Calculated properties

According to HSE06@PBE, ordered W0.75Mo0.25S0.5Se1.5 (space group No. 156) (-0.8% biaxial strain in the (0001) plane) has a calculated band gap of 1.00 eV.
At the optB88-vdW level, WZrS2Te2 (space group No. 6) shows a calculated band gap of 0.00 eV.